DFT results

In5CoYb (P4/mmm), neutral In-on-Yb antisite defect (In_Yb), supercell size: 28 atoms, reference: pure elements; r2SCAN meta-GGA; formation energy: 3.16 eV
AgZr2Se4 (I4_1/amd); r2SCAN meta-GGA; lattice constant a: 7.919 Å; lattice constant c: 11.24 Å
TaTi2, thin (10-11)-oriented layer, ~9 Å thick, outermost Ti replaced by Sc; WC; work function: 3.66 eV
chalcopyrite InCuS2, substitutional Zr impurity at the Cu site (Zr_Cu), on 1 of 8 sublattice sites; GGA-PBEsol; net spin moment of the cell: 0.926 μB; largest spin moment on one atom: 0.325 μB